Simulation summary

According to transition-state theory on rev-vdW-DF2//r²SCAN+rVV10 (no better than guessing on published processes), the initial uptake of HfI4 with no inhibitor on Si(100)-(2×1) with H-Si-Si-H dimers versus OH-terminated amorphous SiO2 (4.1 groups/nm²) (precursor gas at 10 Pa) (remark: this method missed its lab check on sticking probabilities; first steps on ideal surfaces, not a film's selectivity; one patch of a glass that a learned potential made; the limits are for a further step that takes 1 s or no time; the reference surface relaxed to a lower form; the slab has a lower form; this approach missed its lab check on selectivity) has a lower bound on log10 of the uptake rate on hydrogen-terminated silicon relative to SiO2 at 150 °C of -20.3, a lower bound on log10 of the uptake rate on hydrogen-terminated silicon relative to SiO2 at 250 °C of -17.4, a lower bound on log10 of the uptake rate on hydrogen-terminated silicon relative to SiO2 at 350 °C of -15.3, an upper bound on log10 of the ratio of the uptake rate on H-terminated Si to that on SiO2 at 150 °C of -12.4, an upper bound on log10 of the ratio of the uptake rate on H-terminated Si to that on SiO2 at 250 °C of -11.1 and an upper bound on log10 of the ratio of the uptake rate on H-terminated Si to that on SiO2 at 350 °C of -10.0.